Computed values

formula  symmetry  functional  energy of formation [eV/atom]  lab value
cubic PdSi  F-43m, no. 216  r2SCAN  0.00  PdSi (Pnma): formation enthalpy -54 kJ/mol